## a free-standing (001) film of 5 cation layers cut from non-polar orthorhombic (Pbcn) HfO2, indexed on a 4.9 × 5.7 × 5.2 Å cell, bare
r2SCAN+rVV10 results
remark: not checked against measurements
cation layer 1–2 spacing (surface layer = 1, avg. of both sides): 2.568 Å
cation layer 2–3 spacing (surface layer = 1, avg. of both sides): 2.616 Å

## a free-standing (101) film of 8 cation layers cut from polar orthorhombic (Pca21) ZrO2, polar axis c, with 2 H2O taken up on each face and 1 × (H⁺ taken off on the positive face and H⁺ added on the negative face) per 37 Å² cell
r2SCAN+rVV10 results
remark: not checked against measurements
vertical distance from cation layer 1 to cation layer 2, counted from the surface with positive bound charge: 1.730 Å
vertical distance from cation layer 2 to cation layer 3, counted from the surface with positive bound charge: 1.885 Å
vertical distance from cation layer 3 to cation layer 4, counted from the surface with positive bound charge: 1.802 Å
vertical distance from cation layer 4 to cation layer 5, counted from the surface with positive bound charge: 1.843 Å
vertical distance from cation layer 5 to cation layer 6, counted from the surface with positive bound charge: 1.820 Å
vertical distance from cation layer 6 to cation layer 7, counted from the surface with positive bound charge: 1.841 Å

## a free-standing (101) film of 8 cation layers cut from polar orthorhombic (Pca21) Hf0.5Zr0.5O2, polar axis c, Hf and Zr in alternate planes, with 3 × (O replaced by 2 F) on each face per 37 Å² cell
r2SCAN+rVV10 results
remark: not checked against measurements
vertical distance from cation layer 1 to cation layer 2, counted from the surface with positive bound charge: 1.724 Å
vertical distance from cation layer 2 to cation layer 3, counted from the surface with positive bound charge: 2.105 Å
vertical distance from cation layer 3 to cation layer 4, counted from the surface with positive bound charge: 1.739 Å
vertical distance from cation layer 4 to cation layer 5, counted from the surface with positive bound charge: 1.834 Å
vertical distance from cation layer 5 to cation layer 6, counted from the surface with positive bound charge: 1.890 Å
vertical distance from cation layer 6 to cation layer 7, counted from the surface with positive bound charge: 1.872 Å